{"compound": "IrAg7", "space_group": "Fm-3m", "system": "at 12 GPa", "method": "LDA (VWN)", "density of states within about 0.2 eV of the Fermi level [states/eV per atom]": 0.411}
{"compound": "rhombohedral Ga3AlPSb3", "space_group": "No. 160", "system": "+1% biaxial strain in the (0001) plane, other dimensions held", "method": "hybrid DFT (HSE06)", "density of states within about 0.2 eV of the Fermi level [states/eV per atom]": 0.021}